DFT results

PET-OMAD-S (machine-learned potential) gives ZrGe (Cmcm) (+3% biaxial strain in the (001) plane, other dimensions held) (remark: without LO-TO splitting) a top optical phonon of 229 cm-1.
DFT-HSE06 gives TiMg6O8 (Fm-3m) (+1.5% uniaxial strain along [001]) (remark: without LO-TO splitting) a top optical phonon of 683 cm-1.
HISS predicts that AgZr2Hf (P4/mmm) has a theoretical band gap of 0.00 eV.
DFT-PBEsol predicts that Sn3BaO4 (P-62c) has an energy of formation of -1.76 eV/atom.
PET-OMat-S (machine-learned potential) gives V3Ta2HfN6 (P-6m2) a shear modulus (Hill average) of 136.1 GPa, a Young's modulus (Hill average) of 354.7 GPa, an elastic constant C11 of 519.0 GPa, an elastic constant C12 of 161.9 GPa, an elastic constant C13 of 193.8 GPa and an elastic constant C33 of 572.8 GPa.
DFT-r2SCAN predicts that ordered Ta0.5Nb0.5As2 (Cm) (+3% uniaxial strain along [001]) (remark: without LO-TO splitting) has a top optical phonon of 274 cm-1.
DFT-HSE06 predicts that Sn2BeMgP2As2 (P1) has a volume of 23.3 Å³/atom.
r2SCANh gives ordered Cd0.5Zn0.5O (P-4m2) a theoretical band gap of 1.15 eV.
PET-MAD-S 1.6 (machine-learned potential) predicts that AlIn4PN4 (Imm2) has an energy of formation of -0.29 eV/atom.
DFT (LDA) gives tetradymite (Bi2Te2S) (R-3m) (+3.6% shear strain between [11-20] and [0001]) an energy relative to the unstrained cell of 3.482 meV/atom and a shear stress of 1.008 GPa.
PET-OMAD-S (machine-learned potential) predicts that AlScCuAgS4 (I-4) has a bulk modulus of 76 GPa.
DFT (LDA) gives Al8Ta3Y (R3m) (on the lattice of YZr3Al8) a density of states within about 0.4 eV of the Fermi level of 0.500 states/eV per atom.
DFT-r2SCAN predicts that ordered Sn0.25Si0.75 (P-3m1) (at 1.5 GPa) (remark: without LO-TO splitting) has a top optical phonon of 492 cm-1.
DFT-r2SCAN predicts that ordered Cs0.5K0.5NaTe (P4mm) has a volume of 38.1 Å³/atom.
DFT-PBEsol gives Ag5La (P6/mmm) a bulk modulus of 93 GPa.
DFT-HSE06 gives NaK2H2F (Cm) (remark: doubtful: it includes the strain energy of another functional's geometry) an energy of mixing from K3H2F and Na3H2F in the P-3m1 structure of 37.08 meV/atom.
SevenNet-l3i5 (machine-learned potential) gives Ta3TeS (Cmcm) (remark: doubtful: it includes the strain energy of another functional's geometry) an energy of formation of -0.51 eV/atom.
DFT-PBEsol gives TiAu2Cu (P4mm) a density of states within about 0.2 eV of the Fermi level of 0.838 states/eV per atom, a mean Fermi velocity of 2.308 10⁵ m/s, a spin polarisation near the Fermi level of 23.70 %, an elastic constant C11 of 165.0 GPa, an elastic constant C12 of 165.8 GPa and an elastic constant C13 of 148.9 GPa.
DFT (LDA) gives ordered Hf0.5Ti1.5Pd (P4mm) an energy of formation of -0.48 eV/atom.
DFT-r2SCAN gives Pb2SrSe3 (P-3m1) a lattice constant a of 4.399 Å, a lattice constant c of 10.78 Å, a density of 6.791 g/cm³ and a mean distance to the nearest neighbour of 3.108 Å.
AK13 predicts that CuLi4NI2 (Immm) has a mean electronic relative permittivity of 3.948 and a long-wavelength refractive index (mean over directions) of 1.987.
DFT-HSE06 gives Zn2AuMgSe4 (I-42m) (+2.4% biaxial strain in the (001) plane) (remark: without LO-TO splitting) a top optical phonon of 264 cm-1.
HISS+SOC predicts that Cu6MgAl (Fm-3m) (on the lattice of Pt6MgAl) has a density of states within about 0.2 eV of the Fermi level of 0.244 states/eV per atom.
rVV10 predicts that ordered SrBr0.5Cl0.5I (Cm) has a density of 3.776 g/cm³, a mean distance to the nearest neighbour of 3.065 Å, a mean distance from Br to its 3 nearest neighbours of 3.053 Å and a mean distance from Cl to its 3 nearest neighbours of 2.918 Å.